Al1 Rh1 U1 in P-62m, Ru at the Rh position (next to 6 Al and 3 U), 16.7% Ru doping | HSE06 | density of states within about 0.4 eV of the Fermi level: 0.547 states/eV per atom | spin polarisation near the Fermi level: 8.84 % | net spin moment of the cell: 13.65 μB | largest spin moment on one atom: 1.985 μB
Cu1 Np1 O1 P1 in P4/nmm, neutral Cu on the P site, 32-atom host supercell | LDA | density of states within about 0.4 eV of the Fermi level: 1.290 states/eV per atom | spin polarisation near the Fermi level: 88.28 % | net spin moment of the cell: 25.75 μB | largest spin moment on one atom: 2.695 μB
Hf1 Sb1 Ti1 in P4/nmm, neutral Ti monovacancy, 24-atom host supercell | LDA | density of states within about 0.4 eV of the Fermi level: 0.731 states/eV per atom
Hf1 Mg3 Pd4 in P4/mmm, neutral Hf monovacancy, 32-atom host supercell | LDA | density of states within about 0.4 eV of the Fermi level: 0.448 states/eV per atom
Ga1 N2 Ti3 in P6₃/mmc, neutral Ga monovacancy, 48-atom host supercell | r2SCAN+rVV10 | density of states within about 0.4 eV of the Fermi level: 0.528 states/eV per atom
Ag8 Al4 Y1 in C2/m, Cu at the Ag position (12-fold site), 1/16 substitution | HSE06 | density of states within about 0.4 eV of the Fermi level: 0.287 states/eV per atom
Ag7 Al3 in P1 | HSE06 | density of states within about 0.4 eV of the Fermi level: 0.221 states/eV per atom
Au1 In2 La6 in P-62m | HSE06 | density of states within about 0.4 eV of the Fermi level: 1.058 states/eV per atom
Ti4GaN2 in Cmcm, O substituting for N, 12.5% O | r²SCAN | density of states within about 0.4 eV of the Fermi level: 0.469 states/eV per atom
Cu10 I2 Sn5 Te13 in Cm, middle pair | BEEF-vdW (remark: doubtful: the average over energy may be far from the value at the Fermi level itself, and can even change the other way) | density of states within about 0.4 eV of the Fermi level: 0.213 states/eV per atom
Co1 Sn2 Zr6 in P-62m, neutral Zr monovacancy (13-fold site), 27-atom host supercell | PBEsol | density of states within about 0.4 eV of the Fermi level: 1.028 states/eV per atom
Cu4 Pb7 Sn1 in P-43m | PBEsol+D3 (remark: doubtful) | density of states within about 0.4 eV of the Fermi level: 0.586 states/eV per atom
Bi2 Cu2 In1 O4 Se2 in I4/mmm, Fe at the Bi position, 1/8 substitution | HSE06 | density of states within about 0.4 eV of the Fermi level: 0.162 states/eV per atom | spin polarisation near the Fermi level: -0.12 % | net spin moment of the cell: 3.016 μB | largest spin moment on one atom: 2.693 μB
La3 Sc1 Zn4 in P4/mmm | HSE06 | density of states within about 0.4 eV of the Fermi level: 0.841 states/eV per atom
Ag1 Pd2 Sc2 in P4/mbm, Zn at the Pd position, 1/12 substitution | PBEsol | density of states within about 0.4 eV of the Fermi level: 0.684 states/eV per atom
TaNi6Zn in P4/mmm, W substituting for Ta, 1 in 4 | HISS | density of states within about 0.4 eV of the Fermi level: 0.379 states/eV per atom
Al3 Co3 Ti2 in P4mm, Pb at the Al position (12-fold site), 1/12 substitution | r²SCAN | density of states within about 0.4 eV of the Fermi level: 0.593 states/eV per atom
Ta5Si3 in Fmmm, Au substituting for Si (10-fold site), 1 in 12 | r²SCAN | density of states within about 0.4 eV of the Fermi level: 0.294 states/eV per atom
Z-phase TaCrN in P4/nmm | PBEsol | density of states within about 0.4 eV of the Fermi level: 0.364 states/eV per atom | shear modulus (Hill average): 188.3 GPa | Young's modulus (Hill average): 473.4 GPa | elastic constant C11: 613.1 GPa | elastic constant C12: 276.5 GPa | elastic constant C13: 150.8 GPa
Ag4 Au5 in I4/mmm, Hg at the Au position (next to 4 Ag and 8 Au), 1/15 substitution | PBEsol | density of states within about 0.4 eV of the Fermi level: 0.298 states/eV per atom
Co1 Pd1 Sn4 in P4/mmm | r²SCAN | density of states within about 0.4 eV of the Fermi level: 0.359 states/eV per atom
Bi1 Pd9 Sn2 in P4/mmm, Pb at the Sn position, 1/4 substitution | BEEF-vdW | density of states within about 0.4 eV of the Fermi level: 0.374 states/eV per atom
Mn3Ge in P63/mmc, Be substituting for Ge, 25% Be | LDA (remark: doubtful: the cells may be in different spin or electronic states, so their differences needn't come from the stated change) | density of states within about 0.4 eV of the Fermi level: 1.187 states/eV per atom | spin polarisation near the Fermi level: 2.82 % | net spin moment of the cell: 0.955 μB | largest spin moment on one atom: 1.490 μB
Pd2 Ta1 in Immm, Bi at the Ta position, 1/9 substitution | LDA | density of states within about 0.4 eV of the Fermi level: 0.629 states/eV per atom